Calculations on Y2Ni3P4 (space group #115) with DFT (r2SCAN) yield a Fermi-level DOS projected onto Y 4d orbitals (per eV per Y atom) of 0.28, a Fermi-level DOS projected onto Ni 3d orbitals (per eV per Ni atom) of 0.40 and a Fermi-level DOS projected onto P 3p orbitals (per eV per P atom) of 0.20.

With DFT (r2SCAN), we obtain for Sc7NCl12 (space group #148) a Fermi-level DOS projected onto Sc 3d orbitals (per eV per Sc atom) of 0.42, a Fermi-level DOS projected onto N 2p orbitals (per eV per N atom) of 0.002 and a Fermi-level DOS projected onto Cl 3p orbitals (per eV per Cl atom) of 0.015.

With DFT (r2SCAN), we obtain for Ta3Nb4Mo4 (space group #12) a Fermi-level DOS projected onto Ta 5d orbitals (per eV per Ta atom) of 0.89, a Fermi-level DOS projected onto Nb 4d orbitals (per eV per Nb atom) of 0.81 and a Fermi-level DOS projected onto Mo 4d orbitals (per eV per Mo atom) of 0.55.

Calculations on YRhPtSi2 (space group #129) with DFT (r2SCAN) yield a Fermi-level DOS projected onto Y 4d orbitals (per eV per Y atom) of 0.49, a Fermi-level DOS projected onto Rh 4d orbitals (per eV per Rh atom) of 0.29, a Fermi-level DOS projected onto Pt 5d orbitals (per eV per Pt atom) of 0.13 and a Fermi-level DOS projected onto Si 3p orbitals (per eV per Si atom) of 0.21.

Calculations on VGe (space group #198) with DFT (r2SCAN) yield a Fermi-level DOS projected onto V 3d orbitals (per eV per V atom) of 0.80, a Fermi-level DOS projected onto Ge 4s orbitals (per eV per Ge atom) of 0.009 and a Fermi-level DOS projected onto Ge 4p orbitals (per eV per Ge atom) of 0.089.

With DFT (r2SCAN), we obtain for Pd4In3Ga4 (space group Immm) a Fermi-level DOS projected onto Pd 4d orbitals (per eV per Pd atom) of 0.19, a Fermi-level DOS projected onto In 5s orbitals (per eV per In atom) of 0.13, a Fermi-level DOS projected onto In 5p orbitals (per eV per In atom) of 0.23, a Fermi-level DOS projected onto Ga 4s orbitals (per eV per Ga atom) of 0.095 and a Fermi-level DOS projected onto Ga 4p orbitals (per eV per Ga atom) of 0.35.

Calculations on Zr4SnSbN2 (space group P-6m2) with DFT (r2SCAN) yield a Fermi-level DOS projected onto Zr 4d orbitals (per eV per Zr atom) of 0.82, a Fermi-level DOS projected onto Sn 5s orbitals (per eV per Sn atom) of 0.030, a Fermi-level DOS projected onto Sn 5p orbitals (per eV per Sn atom) of 0.25, a Fermi-level DOS projected onto Sb 5s orbitals (per eV per Sb atom) of 0.015, a Fermi-level DOS projected onto Sb 5p orbitals (per eV per Sb atom) of 0.23 and a Fermi-level DOS projected onto N 2p orbitals (per eV per N atom) of 0.077.

Calculations on Rh2Pt6Sn (space group #136) with DFT (r2SCAN) yield a Fermi-level DOS projected onto Rh 4d orbitals (per eV per Rh atom) of 1.42, a Fermi-level DOS projected onto Pt 5d orbitals (per eV per Pt atom) of 0.87, a Fermi-level DOS projected onto Sn 5s orbitals (per eV per Sn atom) of 0.069 and a Fermi-level DOS projected onto Sn 5p orbitals (per eV per Sn atom) of 0.11.